amorphous SiO₂ with 4.1 OH per 100 Å² of surface, reaction O-H* + RuCpEt(CO)2 → O-RuEt(CO)2* + CpH (RuCpEt(CO)2 = dicarbonyl(cyclopentadienyl)(ethyl)ruthenium) at a full inhibitor layer of (dimethylamino)trimethylsilane (bound by SiMe3(NMe2) + H* → SiC3H9* + C2H7N; 2.8 per nm²), cell footprint 1.45 nm², gas pressure set to 10 Pa | transition-state theory on r2SCAN+rVV10 (remark: not checked against measurements; one patch of a glass that a learned potential made; the separated products may be too high; the slab has a lower form; with estimated vibrations) | Arrhenius activation energy of desorption of the gaseous product (250 °C): 0.55 eV | log10 of the prefactor of desorption of the gaseous product in s⁻¹ (250 °C): 16.6 | log10 of the rate constant of desorption of the gaseous product in s⁻¹ (250 °C): 11.3
amorphous HfO₂ with 6.7 OH per 100 Å² of surface, reaction O-H* + Hf(NEtMe)4 → O-Hf(NEtMe)3* + HNEtMe (Hf(NEtMe)4 = tetrakis(ethylmethylamido)hafnium) at a full inhibitor layer of aniline (bound by aniline + OH* → C6H6N* + H2O; 4.2 per nm²), cell footprint 1.19 nm², gas pressure set to 10 Pa | transition-state theory on ωB97M-V//r2SCAN+rVV10 (remark: not checked against measurements; a surface atom is drawn up, over an unknown barrier; one patch of a glass that a learned potential made; with estimated vibrations) | Arrhenius activation energy of desorption of the gaseous product (250 °C): 0.64 eV | log10 of the rate constant of desorption of the gaseous product in s⁻¹ (250 °C): 10.3